DFT results

rev-vdW-DF2 predicts that ScHBr2 adsorbed on Al/Sc-terminated Al3Sc(111) has a minimum bond length from adsorbed-species scandium to surface aluminum of 2.73 Å, a shortest Sc_ads–Sc_surf distance of 3.65 Å, a minimum bond length from adsorbed-species bromine to surface scandium of 2.79 Å, a minimum bond length from adsorbed-species hydrogen to surface aluminum of 1.89 Å, a minimum bond length from adsorbed-species hydrogen to surface scandium of 2.15 Å and a largest Sc-Br bond length inside the adsorbate of 2.61 Å.